DFT results

r2SCAN run on Zr2Ti3VC6 (space group P4/mmm, tetragonal), hafnium on the zirconium site (Hf_Zr), 1 of 8 replaced finished: density of states within about 0.4 eV of the Fermi level = 0.261 states/eV per atom